Calculated properties

| Formula | Case | Method | Remark | Result |
|---|---|---|---|---|
| aqueous speciation reaction [MoO2(OH)2(H2O)] + C2H2O4 = [MoO2(C2O4)(H2O)2] + H2O | ligand, in any protonation state: oxalate | r2SCAN-D4/SMD//B3LYP-D4 with 12 explicit outer waters | not checked against measurements, and ωB97M-V/SMD's mean absolute error on binding constants is 1.8 log units | base-10 logarithm of the equilibrium constant at 25 °C 4.7 |
| the aqueous equilibrium [SiO(OH)3]⁻ + C6H6O2 ⇌ [Si(C6H4O2)(OH)3]⁻ + H2O | ligand, in any protonation state: catecholate | r2SCAN-D4/SMD//B3LYP-D4 with no outer waters | not checked against measurements, and ωB97M-V/SMD's mean absolute error on binding constants is 8.1 log units | base-10 logarithm of the equilibrium constant at 25 °C 6.2 |
| formation of [VO2(H2PO4)(OH)]⁻ and H2O from [VO2(OH)2]⁻ and H3PO4 in aqueous media | ligand, in any protonation state: phosphate | ωB97M-V/SMD//B3LYP-D4 with no outer waters | not checked against measurements, and ωB97M-V/SMD's mean absolute error on binding constants is 8.1 log units | base-10 logarithm of the equilibrium constant at 25 °C 4.6; standard molar Gibbs energy of reaction at 25 °C -26.0 kJ mol⁻¹ |
| aqueous equilibrium [MoO3(H3SiO4)]⁻ + H4SiO4 ⇌ [MoO2(H3SiO4)2(OH)]⁻ | ligand, in any protonation state: silicate | ωB97M-V/C-PCM//B3LYP-D4 with no outer waters | not checked against measurements, and ωB97M-V/SMD's mean absolute error on binding constants is 8.1 log units | base-10 logarithm of the equilibrium constant at 25 °C -4.2 |
| aqueous speciation reaction [Ta(H3SiO4)(OH)4(H2O)] + H4SiO4 = [Ta(H3SiO4)2(OH)3(H2O)] + H2O | ligand, in any protonation state: silicate | PBE0-D3(BJ)/SMD//B3LYP-D4 with 12 explicit outer waters | not checked against measurements, and ωB97M-V/SMD's mean absolute error on binding constants is 1.8 log units | base-10 logarithm of the equilibrium constant at 25 °C -0.9 |
| the aqueous equilibrium [Zr(C2H3O2)(OH)3(H2O)2] + C2H4O2 ⇌ [Zr(C2H3O2)2(OH)2(H2O)] + 2 H2O | ligand, in any protonation state: acetate | r2SCAN-D4/SMD//B3LYP-D4 with 12 explicit outer waters | not checked against measurements, and ωB97M-V/SMD's mean absolute error on binding constants is 1.8 log units | base-10 logarithm of the equilibrium constant at 25 °C 1.9 |
| aqueous equilibrium [MoO3(OH)]⁻ + C6H6O2 ⇌ [MoO2(C6H4O2)(OH)(H2O)]⁻ | ligand, in any protonation state: catecholate | ωB97M-V/SMD//B3LYP-D4 with 12 explicit outer waters | not checked against measurements, and ωB97M-V/SMD's mean absolute error on binding constants is 1.8 log units | base-10 logarithm of the equilibrium constant at 25 °C 0.1; standard molar Gibbs energy of reaction at 25 °C -0.7 kJ mol⁻¹ |
| aqueous speciation reaction [WO2(OH)2(H2O)2] + HF = [WO2F(OH)(H2O)2] + H2O | - | PBE0-D3(BJ)/SMD//B3LYP-D4 with no outer waters | not checked against measurements, and ωB97M-V/SMD's mean absolute error on binding constants is 8.1 log units | base-10 logarithm of the equilibrium constant at 25 °C 6.7 |